First-principles data

Sr$_2$Bi$_2$O$_2$Se$_3$ [C2/m, No. 12], europium substituting for bismuth, in the growth that favours it most
functional: r²SCAN with HSE06 band edges
formation energy E$_f$ of the defect with charge +1 for a Fermi level at the top of the valence band: 1.21 eV
formation energy E$_f$ of the defect with charge 0 for a Fermi level at the top of the valence band: 0.58 eV
formation energy E$_f$ of the defect with charge -1 for a Fermi level at the top of the valence band: 1.36 eV
formation energy E$_f$ of the defect with charge -2 for a Fermi level at the top of the valence band: 3.06 eV

As$_2$S$_3$O$_{12}$ [P2$_1$/c, No. 14], (10$\bar{2}$) slab, O termination above half a layer of O and O, from the bulk band edges
functional: HSE06
ionization potential (IP): 9.6 eV

PrCuIn [P$\bar{6}$2m, No. 189], (0001) slab, Cu$_2$In$_3$ termination above Pr$_3$Cu
functional: r²SCAN
electron work function: 4.2 eV

La$_5$P$_4$Se [Immm, No. 71], (010) slab, La$_5$P$_4$Se termination above La$_5$P$_4$Se
functional: r²SCAN+rVV10
surface energy per unit area: 0.8 J/m²

monoclinic ZrO2 [P21/c], Ge on Zr's site next to Sr on Zr's site
functional: HSE06
remark: the host may rearrange around Ge_Zr–Sr_Zr(+1); a lower state of Ge_Zr–Sr_Zr(+1) may be missing
net spin moment at charge +1: 1 μB

CdAl$_4$As$_4$Se [R3m, No. 160], oxygen substituting for arsenic, site 3a at 0 0 0.05
functional: r²SCAN with HSE06 band edges
(+/-) CTL above the VBM: 1.17 eV
(+/-) CTL below the CBM: 1.07 eV

Ti$_9$SnO$_{20}$ [C2/m, No. 12], neutral oxygen-site vacancy, site 4i at 0.06 0 0.25, O-rich
functional: r²SCAN
formation energy of the unrelaxed defect: 5.58 eV
ΔM$_{net}$: 0.0 μB

Sr$_5$Bi$_3$ [P6$_3$/mcm, No. 193], (10$\bar{1}$1) slab, half a layer of Sr termination above Bi
functional: r²SCAN+rVV10
surface relaxation Δz of the outer Sr atoms (relative to the slab center, outward positive): -0.47 Å

PtIrSe$_4$ [P2/m, No. 10]
functional: r²SCAN+rVV10
single-layer total magnetization: 1 μB per formula unit
monolayer thickness t (top to bottom atomic plane): 2.68 Å
d$_{interlayer}$ (bulk): 5.04 Å
min. interlayer contact length: 3.20 Å

Sc3Mn2Ga9 [Immm], neutral Mn vacancy, Mn-rich
functional: r²SCAN
formation energy of the unrelaxed defect: 1.01 eV
ΔM$_{net}$: 3.7 μB

MnPS3 [C2/m], (001) surface, ending in 3 S over P, from the bulk band edges
functional: r²SCAN+rVV10
electron affinity (EA): 4.2 eV

Ir$_6$Sn$_5$B$_2$ [P$\bar{6}$2m, No. 189], (10$\bar{1}$1) slab, Sn termination above Ir
functional: r²SCAN
electron work function: 4.6 eV

ZrS2 [R-3m], Sc on Zr's site, in the growth that favours it most
functional: r²SCAN+rVV10 with HSE06 band edges
formation energy with the Fermi level at midgap: 0.65 eV

Sr4AlTaO8 [Cmmm], neutral Ta vacancy, Ta-rich
functional: r²SCAN
formation energy of the unrelaxed defect: 18.65 eV
ΔM$_{net}$: 1 μB

CdZnGe$_2$P$_4$ [I$\bar{4}$, No. 82], (110) slab, P termination above ZnGe and, on the other side, CdGeP$_2$ termination above P
functional: r²SCAN
γ$_{avg}$: 0.79 J/m²
energy of the lowest unoccupied surface state below the CBM: 0.48 eV
half the trace of the mean surface stress tensor (tensile positive): 0.8 N/m

In$_3$AlO$_6$ [R$\bar{3}$, No. 148], native indium interstitial
functional: r²SCAN with HSE06 band edges
remark: further charges may be stable
no. of unpaired e⁻ (charge +3): 0.00
no. of unpaired e⁻ (charge +2): 1